DFT results

monoclinic Zr16BiLu15O56 (C2, #5)
functional: r2SCAN
calculated E_g: 4.12 eV